Computed values

Task: estimate the r2SCAN result for trigonal BBaO5P (P3121) (at 600 K).
Answer: median free path (heat carriers) 2.7 nm, median speed (heat carriers) 2.9 km/s and median lifetime (heat carriers) 0.96 ps